DFT results

## rock-salt MgO, Ga_Mg-Ga_Mg pair, charge -1, spin 1/2, about C2h symmetry, nucleus: Mg with 6 O at 2.01 to 2.12 Å, 4.24 Å from the atom with the most spin, mean of 4 alike
HSE06 hybrid DFT results
remark: this charge is never the stable one
²⁵Mg NQCC: -4.44 MHz
asymmetry parameter η: 0.11
spin-up minus spin-down electron count in the atom's Voronoi cell: 0.004 electrons
l = 0 projected spin population in the atom's PAW sphere: 0.001 electrons
l = 1 component of the spin population in the atom's PAW sphere: 0.001 electrons

## diamond (C), O_C-Mg_C pair, charge +2, spin 1, about C3v symmetry, nucleus: Mg with 1 O at 1.77 Å and 11 C at 1.87 to 2.57 Å, part of the defect, 1.87 Å from the atom with the most spin
DD-PBE0 on HSE06 geometries results
²⁵Mg NQCC: -5.30 MHz
spin-up minus spin-down electron count in the atom's Voronoi cell: 0.126 electrons